First-principles data

ScAl5N6 (R3), neutral N vacancy (site 2 of 4), 24-atom cell | DFT (LDA) | mean radial shift ⟨Δr⟩ of the defect's first neighbours (negative if inward) -0.040 Å | largest displacement of a host atom 0.110 Å